hydroxylated rutile SnO2(110), with 4.7 terminal OH and 4.7 bridging OH per nm², ordered monolayer of the silanetriol C4H12O3Si (O-H* + R-Si(OH)3 → O-Si(OH)2R* + H2O, R = butyl), 3.11 molecules per nm², 2 per cell by r²SCAN+rVV10 on rev-vdW-DF2 geometries (remark: this kind of calculation missed its lab check; sensitive to the slab's thickness; such changes were mostly too negative; the silanes aren't cross-linked; includes a rearrangement of the surface) -> ΔWF upon coating (vacuum-level offset, band bending not included) 0.00 eV
Cu (space group Fm-3m), periodically ordered alloy containing 1 Pt_Cu per 16 Cu lattice sites, neutral Cu15Pt cell of symmetry Im-3m by RPBE -> average cell edge a reduced to the host unit cell 3.698 Å